Calculations on ordered NiSe$_{1.5}$S$_{0.5}$ (Cm) with MACE-MPA-0 (machine-learned potential) (remark: doubtful: it includes the strain energy of another functional's geometry) yield a configurational energy relative to the ordered C2/m structure containing 42% unlike pairs of 1.401 meV per atom.